crystal, symmetry, measured, method, result
orthorhombic In3Sr, "Pmmn, No. 59", -, r2SCAN, perceptual lightness L* 84; a* -1; yellowness (b*) -1; chroma (C*ab) 1
orthorhombic AsBiMg2O6, "Cmcm, No. 63", -, HSE06, theoretical smallest valence-to-conduction band separation at the same k-point 4.85 eV; theoretical band gap with SOC 4.45 eV; theoretical minimum direct band gap with spin-orbit coupling 4.45 eV
Mn3Rh13, Amm2, -, r2SCAN, logarithmic derivative of the magnetic moment with respect to volume 0.93; bulk modulus under hydrostatic loading 231 GPa
monoclinic Ag5Au2Zn12, "C2/m, No. 12", -, r2SCAN, formation energy from the elements -0.1 eV per atom
tetragonal O6WY2, "P42/mnm, No. 136", "O6WY2 (P2/c): formation enthalpy -2929 kJ/mol, or -3.373 eV/atom; O6WY2 (P21/m): density 6630 kg/m³", r2SCAN, E above hull 95 meV/atom; atomization energy per atom 6.92 eV per atom; ρ_calc 6.24 g/cm³; E_form (SOC) -3.220 eV per atom
monoclinic La6PSe5, "C2/m, No. 12", -, r²SCAN+rVV10, mean La Bader volume 23.3 Å^3; mean P Bader volume 32.0 Å^3; mean Se Bader volume 32.9 Å^3
ScTi2, Pmmn, -, r2SCAN, mean Bader charge on scandium atoms 1.04 e; mean Bader charge on titanium atoms -0.51 e
tetragonal Ca2Cl7Cs2In, "I4/mmm, No. 139", -, r²SCAN+rVV10, energy separation ΔE to the next valence band 0.20 eV
tetragonal Ac4Ga3NiO12, "I4/mmm, No. 139", -, HSE06, theoretical band gap 1.7 eV
tetragonal Pd3Zn2Zr, "P4/mmm, No. 123", -, r2SCAN, modulus of rigidity (G) 45.6 GPa; modulus of elasticity in tension 124 GPa; Poisson ratio (ν) 0.37; ρ_calc 9.78 g/cm³; bulk modulus under hydrostatic loading 153 GPa; elastic anisotropy index Aᵁ 2.2
monoclinic C16H8F4N2, "C2/c, No. 15", -, r²SCAN+rVV10, F 2p PDOS per atom integrated over occupied states 5.2; band center ε_2p − E_VBM of occupied F states -6.09 eV
monoclinic I3Lu3Na2O12Te4, "P2/c, No. 13", -, r2SCAN, minimum tellurium–oxygen bond distance d_min 1.89 Å; minimum sodium–oxygen bond distance d_min 2.25 Å; minimum lutetium–oxygen bond distance d_min 2.27 Å; minimum sodium–iodine bond distance d_min 3.29 Å
C15 LuRh2, "Fd-3m, No. 227", -, r2SCAN, incompressibility 179 GPa
monoclinic Cs3Fe2I8, "C2/m, No. 12", -, r²SCAN+U+rVV10, minimum iron–iodine bond distance d_min 2.59 Å; minimum cesium–iodine bond distance d_min 3.70 Å
monoclinic PSnTe2Y4, "P2/m, No. 10", -, r²SCAN+rVV10, volume per atom 28 Å³ per atom
triclinic Mn5O15Y4Zr, "P1, No. 1", -, r²SCAN+U, formation energy from the elements -3.0 eV per atom